With r2SCAN+rVV10, we obtain for a hexagonal NbB₂ (101̄1)/γ′-Cu₃Al (021) stack, coincidence cell 2 a work of separation of 2.91 J/m², a shortest distance across of 2.08 Å and a contact potential of -0.368 eV.